Computed values

Calculations on adsorbed CH4 on CH3-terminated amorphous SiO2, with 4.1 CH3 per nm² bonded to surface Si (coverage 0.69 per nm², intact) with r2SCAN+rVV10 (remark: one small patch, and a learned potential made the glass) yield a shortest nonbonded H···O distance between adsorbate H and surface O of 2.81 angstrom and a largest adsorption-induced change in C-H bond length of 0.002 angstrom.
With r2SCAN on r2SCAN+rVV10 geometries, we obtain for a C atom (in C10H14InO4; bonded to O and 2 C; one of 4 alike) of the adsorbed product of the step O-H* + In(acac)3 → O-In(acac)2* + Hacac on a-InGaZnO4 functionalized with OH at 6.9 groups/nm² (coverage 0.86 per nm²) (remark: one small patch, and a learned potential made the glass; the surface is metastable, as it has a lower form; the product may have lower forms) a Bader atomic charge q(C) in the electronic ground state of 0.79 e and a difference between the highest and lowest initial-state C 1s shifts of like atoms of 0.11 eV.
With r2SCAN meta-GGA, we obtain for a defect pair of the C interstitial and the O interstitial (C_i–O_i) in c-elemental silicon (in its lowest form at each charge) a lowest principal value of the elastic dipole tensor for q = +1, EF = E_VBM (positive = expansive) of -0.3 eV, a median eigenvalue of Pij for q = +1 and EF = Ev (positive = lattice expansion) of 7.5 eV and a largest principal value of the elastic dipole tensor in charge state +1 with the Fermi level at the VBM (positive for lattice expansion) of 22.8 eV.
With RPBE, we obtain for W/Ru(0001) (single adatom, 1 ML H in fcc hollows) (including any reaction with the surface) (remark: the same calculation in r2SCAN+rVV10 missed its lab check; it reacts with the surface, and a lower structure may well be missing) a binding energy relative to the free atom (positive = bound) of 4.79 eV.
Calculations on an isolated neutral Ne–W atom pair (lowest electronic state found, relative to the separate atoms) with scalar-relativistic PBE0 (remark: not checked against measurements) yield a two-body interaction energy at 0.25 Å separation of 7069.8 eV, a two-body interaction energy at 0.3 Å separation of 4541.2 eV, a two-body interaction energy at 0.35 Å separation of 3012.5 eV, a two-body interaction energy at 0.4 Å separation of 2079.8 eV, a two-body interaction energy at 0.45 Å separation of 1482.5 eV and a two-body interaction energy at 0.5 Å separation of 1078.0 eV.
Calculations on an F atom (bonded to 3 Mo of the surface) of reacted CF2 (split into CF (on Mo) and F (on Mo)) on clean Mo(110) surface (coverage 0.89 per nm²) with RPBE ΔSCF on r2SCAN+rVV10 geometries (remark: not checked against measurements; other products may be lower) yield a BE(F 1s) + Φ(adsorbate-free surface) − BE(F 1s, F bonded to C in CF2 gas) of -6.31 eV.
With r2SCAN+rVV10 on rev-vdW-DF2 geometries, we obtain for an ordered monolayer of the amine C6H7N (R-NH2 → RNH2*, R = phenyl) on bare Cu(111) surface (5.21 molecules per nm², 2 per cell) (remark: not checked against measurements; not every molecule is bonded to the surface) a monolayer formation energy per molecule from the uncoated substrate and the vapor (negative values favorable) of -0.78 eV.
With GGA-PBEsol, we obtain for tetragonal HfO2 (P42/nmc) (clamped to the polar phase's (101) plane at +1% biaxial strain, in its own lowest orientation) (remark: the same calculation in r2SCAN+rVV10 missed its lab check) a ΔE relative to the polar Pca2_1 film of 70.6 meV per formula unit.